Relaxed structures from a DFT study of a Si dangling bond (backed by two C and one O) near the interface of SiO2 on 3C-SiC(001)

They can include metastable forms and reference structures, such as a clean host or a free molecule. Learned potentials proposed many of the starting structures, and made any amorphous part.

A periodic cell (C156H8O146Si230), relaxed in HSE06:
540
Lattice="11.1075 11.1075 0 -11.1075 11.1075 0 -0.1106 0.0159 25.7535" pbc="T T T"
O -0.939 1.254 0.014
O -1.64 7.992 0.039
O -6.166 9.192 0.046
O 4.941 9.192 0.046
O 0.635 10.058 0.026
O -7.665 11.37 0.025
O 3.443 11.37 0.025
O -0.94 12.361 0.014
O -1.641 19.1 0.039
O 0.635 21.165 0.026
Si 0.574 4.377 0.511
Si 3.508 5.71 0.509
Si 0.574 15.484 0.511
Si 3.508 16.818 0.509
Si -3.214 4.884 0.572
Si -5.333 7.924 0.621
Si 5.775 7.924 0.621
Si -2.501 9.247 0.617
Si 8.606 9.247 0.617
Si -3.214 15.992 0.572
Si -8.394 12.662 0.689
Si 2.714 12.662 0.689
Si -1.722 2.439 0.842
Si 1.481 8.864 0.779
Si -0.12 11.214 0.845
Si 10.987 11.214 0.845
Si -4.439 12.108 0.779
Si 6.668 12.108 0.779
Si -1.722 13.546 0.842
Si -5.95 14.463 0.849
Si 5.158 14.463 0.849
Si 1.481 19.972 0.779
Si -0.876 6.85 0.855
Si -6.914 10.288 0.925
Si 4.193 10.288 0.925
Si -0.876 17.958 0.855
C 2.07 5.062 1.577
C -6.498 6.836 1.627
C 4.609 6.836 1.627
C 2.07 16.17 1.577
C -3.907 8.564 1.688
C 7.2 8.564 1.688
C -0.46 3.427 1.783
C -2.188 5.933 1.782
C 0.4 7.757 1.832
C -1.403 10.26 1.798
C 9.704 10.26 1.798
C -9.839 12.044 1.784
C 1.268 12.044 1.784
C -7.286 13.629 1.841
C 3.822 13.629 1.841
C -0.46 14.534 1.783
C -4.633 15.403 1.75
C 6.474 15.403 1.75
C -2.188 17.04 1.782
C 0.4 18.864 1.832
C -8.238 9.441 1.884
C 2.869 9.441 1.884
C -5.603 11.151 1.899
C 5.505 11.151 1.899
C -3.064 12.79 1.87
C 8.044 12.79 1.87
Si 2.919 3.838 2.81
Si -5.577 5.583 2.779
Si 5.53 5.583 2.779
Si 1.27 6.399 2.792
Si -3.075 7.248 2.813
Si -7.351 8.09 2.829
Si 3.757 8.09 2.829
Si 2.919 14.946 2.81
Si 1.27 17.506 2.792
Si -3.075 18.355 2.813
Si 0.416 2.191 2.878
Si -1.32 4.691 2.887
Si -0.511 8.997 2.906
Si -4.728 9.832 2.874
Si 6.38 9.832 2.874
Si -9.041 10.74 2.936
Si 2.067 10.74 2.936
Si -2.229 11.513 2.918
Si 8.879 11.513 2.918
Si 0.416 13.298 2.878
Si -3.857 14.122 2.913
Si 7.25 14.122 2.913
Si -1.32 15.798 2.887
Si -0.511 20.105 2.906
Si -6.452 12.404 2.969
Si 4.656 12.404 2.969
C -0.895 1.297 3.945
C 4.226 4.719 3.881
C -0.023 5.566 3.922
C -4.341 6.428 3.924
C 2.516 7.234 3.929
C -1.794 8.107 3.938
C -6.041 8.956 3.92
C 5.066 8.956 3.92
C -0.895 12.404 3.945
C 4.226 15.827 3.881
C -0.023 16.673 3.922
C -4.341 17.536 3.924
C 2.516 18.341 3.929
C -1.794 19.214 3.938
C 1.673 3.026 3.97
C -2.588 3.858 3.991
C 0.775 9.862 3.978
C -3.481 10.663 4.002
C 7.627 10.663 4.002
C -7.749 11.557 4.018
C 3.359 11.557 4.018
C -5.16 13.279 3.996
C 5.947 13.279 3.996
C 1.673 14.134 3.97
C -2.588 14.966 3.991
C 0.775 20.97 3.978
Si 0.814 4.296 5.041
Si -3.47 5.151 5.031
Si 3.376 5.978 5.014
Si -0.903 6.839 5.014
Si -5.187 7.695 5.026
Si 5.92 7.695 5.026
Si 1.653 8.543 5.017
Si -6.888 10.244 5.041
Si 4.22 10.244 5.041
Si -6.037 14.562 5.03
Si 5.07 14.562 5.03
Si 0.814 15.404 5.041
Si -3.47 16.259 5.031
Si 3.377 17.086 5.014
Si -0.903 17.947 5.014
Si 1.653 19.651 5.017
Si -1.743 2.571 5.053
Si -2.623 9.385 5.056
Si 8.484 9.385 5.056
Si -0.061 11.135 5.058
Si 11.046 11.135 5.058
Si -4.322 11.969 5.063
Si 6.786 11.969 5.063
Si -8.597 12.849 5.069
Si 2.511 12.849 5.069
Si -1.743 13.678 5.053
C -0.465 3.436 6.137
C 2.095 5.142 6.122
C -2.183 5.996 6.12
C -6.467 6.844 6.113
C 4.641 6.844 6.113
C 0.372 7.698 6.104
C -3.907 8.539 6.135
C 7.201 8.539 6.135
C -8.178 9.399 6.117
C 2.93 9.399 6.117
C -1.336 10.256 6.125
C 9.772 10.256 6.125
C -5.61 11.108 6.134
C 5.498 11.108 6.134
C -9.883 11.987 6.142
C 1.225 11.987 6.142
C -3.03 12.822 6.129
C 8.078 12.822 6.129
C -7.309 13.7 6.135
C 3.798 13.7 6.135
C -0.466 14.543 6.137
C -4.754 15.408 6.115
C 6.354 15.408 6.115
C 2.095 16.25 6.122
C -2.183 17.103 6.12
C 0.373 18.805 6.104
Si 0.377 2.154 7.232
Si 2.938 3.865 7.217
Si -1.331 4.715 7.215
Si 5.496 5.572 7.201
Si 1.23 6.424 7.199
Si -3.036 7.271 7.219
Si -7.326 8.123 7.203
Si 3.782 8.123 7.203
Si -0.472 8.98 7.202
Si -4.749 9.828 7.219
Si 6.358 9.828 7.219
Si -9.031 10.692 7.212
Si 2.076 10.692 7.212
Si -2.181 11.536 7.208
Si 8.926 11.536 7.208
Si -6.461 12.401 7.213
Si 4.647 12.401 7.213
Si 0.377 13.261 7.232
Si -3.893 14.114 7.193
Si 7.215 14.114 7.193
Si 2.938 14.973 7.217
Si -1.331 15.823 7.215
Si 5.496 16.68 7.201
Si 1.23 17.531 7.199
Si -3.036 18.378 7.219
Si -0.472 20.088 7.202
C -0.908 1.278 8.3
C 1.659 3.016 8.315
C -2.616 3.847 8.291
C 4.217 4.724 8.289
C -0.044 5.577 8.301
C -4.331 6.41 8.29
C 2.492 7.288 8.29
C -1.738 8.132 8.299
C -6.046 8.979 8.296
C 5.062 8.979 8.296
C 0.793 9.837 8.299
C -3.448 10.68 8.293
C 7.659 10.68 8.293
C -7.755 11.552 8.305
C 3.353 11.552 8.305
C -0.908 12.385 8.3
C -5.163 13.257 8.279
C 5.944 13.257 8.279
C 1.66 14.123 8.315
C -2.616 14.954 8.291
C 4.217 15.831 8.289
C -0.044 16.684 8.301
C -4.331 17.517 8.29
C 2.492 18.395 8.29
C -1.738 19.24 8.299
C 0.793 20.944 8.299
Si -1.762 2.555 9.377
Si 0.801 4.298 9.398
Si -3.479 5.125 9.369
Si 3.342 6.006 9.363
Si -0.885 6.862 9.398
Si -5.184 7.693 9.369
Si 5.923 7.693 9.369
Si 1.637 8.563 9.394
Si -2.579 9.413 9.392
Si 8.528 9.412 9.392
Si -6.902 10.263 9.381
Si 4.205 10.263 9.381
Si -0.065 11.107 9.401
Si 11.043 11.107 9.401
Si -4.294 11.973 9.357
Si 6.814 11.973 9.357
Si -8.602 12.841 9.401
Si 2.506 12.841 9.401
Si -1.762 13.662 9.377
Si -6.023 14.544 9.355
Si 5.085 14.544 9.355
Si 0.801 15.406 9.398
Si -3.479 16.232 9.369
Si 3.342 17.113 9.363
Si -0.885 17.969 9.398
Si 1.637 19.67 9.394
C -2.185 5.981 10.421
C -6.496 6.846 10.44
C 4.611 6.846 10.44
C -3.865 8.534 10.422
C 7.243 8.534 10.422
C -5.583 11.13 10.405
C 5.525 11.13 10.405
C -2.185 17.089 10.421
C -0.489 3.409 10.456
C 2.071 5.191 10.48
C 0.383 7.737 10.533
C -8.208 9.413 10.485
C 2.9 9.413 10.485
C -1.314 10.258 10.544
C 9.793 10.258 10.544
C -9.913 11.977 10.477
C 1.195 11.977 10.477
C -3.015 12.794 10.481
C 8.092 12.794 10.481
C -7.29 13.721 10.453
C 3.818 13.721 10.453
C -0.489 14.516 10.456
C -4.755 15.364 10.466
C 6.352 15.364 10.466
C 2.071 16.298 10.48
C 0.383 18.845 10.533
Si -4.724 9.83 11.444
Si 6.383 9.83 11.444
Si 2.951 3.921 11.528
Si -1.364 4.691 11.494
Si 5.47 5.568 11.504
Si -3.018 7.245 11.51
Si -7.347 8.115 11.546
Si 3.761 8.115 11.546
Si -6.415 12.415 11.486
Si 4.693 12.415 11.486
Si -3.878 14.059 11.549
Si 7.23 14.059 11.549
Si 2.951 15.028 11.528
Si -1.364 15.798 11.494
Si 5.47 16.676 11.504
Si -3.018 18.352 11.51
Si 0.355 2.15 11.576
Si 1.216 6.455 11.629
Si -9.056 10.722 11.564
Si 2.051 10.722 11.564
Si -2.168 11.541 11.646
Si 8.939 11.541 11.646
Si 0.355 13.258 11.576
Si 1.216 17.562 11.629
Si -0.465 8.992 11.688
Si -0.465 20.099 11.688
C 1.696 3.025 12.547
C -4.342 6.413 12.52
C -6.011 9.001 12.478
C 5.097 9.001 12.478
C -7.711 11.595 12.511
C 3.396 11.595 12.511
C 1.696 14.132 12.547
C -4.342 17.52 12.52
C -2.638 3.846 12.603
C -0.119 5.542 12.575
C -3.486 10.616 12.611
C 7.621 10.616 12.611
C -2.638 14.953 12.603
C -0.119 16.649 12.575
C 4.205 4.767 12.671
C -1.759 8.041 12.719
C -5.13 13.199 12.669
C 5.978 13.199 12.669
C 4.205 15.875 12.671
C -1.759 19.148 12.719
C -0.927 1.335 12.825
C 2.497 7.29 12.814
C 0.8 9.924 12.816
C -0.928 12.442 12.825
C 2.497 18.398 12.814
C 0.801 21.032 12.816
Si -5.125 7.757 13.52
Si 5.982 7.757 13.52
Si -6.865 10.287 13.49
Si 4.243 10.287 13.49
Si 0.78 4.266 13.571
Si -3.623 5.077 13.596
Si -8.438 12.931 13.581
Si 2.669 12.931 13.581
Si -6.024 14.539 13.638
Si 5.083 14.539 13.638
Si 0.78 15.373 13.571
Si -3.624 16.184 13.596
Si -2.749 9.276 13.729
Si 8.358 9.276 13.729
Si -4.481 11.73 13.71
Si 6.626 11.73 13.71
Si -1.681 2.805 13.827
Si -1.156 6.557 13.755
Si -1.681 13.912 13.827
Si -1.156 17.664 13.755
Si 3.613 6.141 13.88
Si 1.86 8.769 13.855
Si 3.613 17.248 13.88
Si 1.86 19.877 13.855
Si 0.2 0.277 13.954
Si 0.2 11.385 13.954
O -0.358 3.515 14.431
O -2.48 5.851 14.436
O -6.235 7.037 14.405
O 4.873 7.037 14.405
O -4.015 8.501 14.441
O 7.092 8.501 14.441
O -7.932 9.543 14.412
O 3.176 9.543 14.412
O -5.783 11.034 14.398
O 5.325 11.034 14.398
O -7.249 13.733 14.407
O 3.859 13.733 14.407
O -0.358 14.623 14.431
O -4.83 15.388 14.407
O 6.278 15.388 14.407
O -2.48 16.958 14.436
H 1.709 4.901 14.464
O -9.555 12.175 14.461
O 1.553 12.175 14.461
H 1.709 16.009 14.464
H -1.898 9.783 14.793
H 9.209 9.783 14.793
O -0.253 6.588 15.084
O -3.59 11.735 15.052
O 7.517 11.735 15.052
O -0.253 17.695 15.084
O -2.548 2.802 15.219
O -2.548 13.909 15.219
O 1.173 8.587 15.302
O 1.173 19.694 15.302
O 3.218 5.71 15.398
O 3.218 16.817 15.398
O -0.435 11.175 15.451
O 10.672 11.175 15.451
Si 0.447 7.489 16.203
Si -3.213 12.793 16.191
Si 7.895 12.793 16.191
Si 0.447 18.596 16.203
Si -0.548 0.76 16.921
O 2.089 4.068 16.941
Si 2.665 5.571 16.898
Si -0.548 11.867 16.921
O 2.089 15.176 16.941
Si 2.665 16.678 16.898
O 0.214 2.18 16.969
H -5.181 9.585 16.954
H 5.926 9.585 16.954
O -4.528 13.18 17.032
O 6.58 13.18 17.032
O 0.214 13.287 16.969
O 1.463 6.633 17.108
O -0.641 8.161 17.145
O 1.463 17.74 17.108
O -0.641 19.268 17.145
O -2.118 12.171 17.178
O 8.99 12.171 17.178
Si 1.177 3.11 17.851
O -5.146 9.572 17.911
O 5.962 9.572 17.911
Si 1.177 14.217 17.851
O -5.372 15.383 17.989
O 5.736 15.383 17.989
O 3.717 5.855 18.09
O -0.049 10.917 18.124
O 3.717 16.962 18.09
O -0.049 22.025 18.124
O -5.013 6.924 18.194
O 6.095 6.924 18.194
O -2.848 8.327 18.407
Si -5.015 13.869 18.413
Si 6.093 13.869 18.413
O -2.848 19.434 18.407
Si 5.227 5.654 18.648
Si -1.33 7.872 18.571
O -8.942 13.18 18.597
O 2.165 13.18 18.597
Si 5.227 16.761 18.648
Si -1.331 18.98 18.571
Si -4.427 8.35 18.679
Si 6.68 8.35 18.679
O 0.333 4.085 18.831
O 0.333 15.192 18.831
O -1.276 6.282 18.889
O -1.276 17.39 18.889
O -6.309 13.143 19.108
O 4.798 13.143 19.108
O -3.728 13.893 19.39
O 7.38 13.893 19.39
Si -0.501 10.466 19.614
Si -0.501 21.574 19.614
Si -0.553 5.095 19.72
O -0.568 8.834 19.651
Si -7.812 13.287 19.734
Si 3.296 13.287 19.734
Si -0.553 16.202 19.72
O -0.568 19.941 19.651
O -2 10.988 19.896
O 9.108 10.988 19.896
O -5.681 16.624 20.247
O 5.426 16.624 20.247
O -4.648 8.579 20.268
O 6.459 8.579 20.268
O 3.141 3.651 20.359
O -1.643 4.14 20.439
O 3.141 14.758 20.359
O -1.643 15.248 20.439
Si -2.93 3.204 20.733
O -10.654 11.172 20.712
O 0.453 11.172 20.712
Si -2.931 14.311 20.733
O 0.377 5.927 20.75
O 0.377 17.034 20.75
O 2.046 8.221 20.891
O -4.437 11.127 20.904
O 6.67 11.127 20.904
O -8.249 12.277 20.923
O 2.858 12.277 20.923
O 2.046 19.328 20.891
O -6.794 9.727 21.134
O 4.314 9.727 21.134
Si -2.853 11.384 21.198
Si 8.255 11.384 21.198
Si -5.191 9.725 21.271
Si 5.916 9.725 21.271
O 2.885 5.898 21.476
Si 1.534 6.774 21.461
O -2.551 12.943 21.514
O 8.557 12.943 21.514
O 2.885 17.005 21.476
Si 1.534 17.882 21.461
O -3.917 4.051 21.661
O -3.917 15.159 21.661
Si -5.19 16.124 21.704
Si 5.918 16.124 21.704
Si 3.204 4.364 21.797
Si -9.516 11.663 21.752
Si 1.592 11.663 21.752
Si 3.204 15.472 21.797
Si -8.094 9.124 21.867
Si 3.013 9.124 21.867
O -2.395 10.398 22.425
O 8.712 10.398 22.425
O -6.414 15.317 22.382
O 4.693 15.317 22.382
O -8.953 10.345 22.48
O 2.155 10.345 22.48
O -4.796 6.257 22.621
O -4.796 17.364 22.621
O -4.769 9.462 22.821
O 6.338 9.462 22.821
O 1.01 1.56 22.907
O 2.137 3.827 22.852
O 1.01 12.667 22.907
O 2.137 14.934 22.852
O 1.127 7.005 23.023
O 1.127 18.112 23.023
O -7.653 8.179 23.104
O 3.455 8.179 23.104
O -2.893 7.801 23.353
Si -3.239 9.39 23.381
Si 7.869 9.39 23.381
O -2.893 18.909 23.353
Si 1.459 2.802 23.873
Si -3.99 6.735 23.912
Si 1.459 13.91 23.873
Si -3.99 17.842 23.912
Si 2.376 7.365 23.99
Si 2.376 18.472 23.99
O 2.984 6.096 24.735
O 2.984 17.203 24.735
O 0.398 3.586 24.822
O 0.398 14.693 24.822
O -3.399 5.578 24.85
O -5.033 7.364 24.948
O 6.075 7.364 24.948
O -3.032 9.87 24.912
O 8.075 9.87 24.912
O -3.4 16.685 24.85
O -8.65 13.48 25.055
O 2.457 13.48 25.055
O 1.959 8.227 25.236
O 1.959 19.335 25.236
H -4.052 11.341 25.441
H 7.056 11.341 25.441
O -2.598 3.559 25.729
O 4.335 4.504 25.746
O -0.226 5.768 25.718
O -5.34 13.326 25.741
O 5.767 13.326 25.741
O -2.598 14.667 25.729
O 4.335 15.611 25.746
O -0.226 16.875 25.718
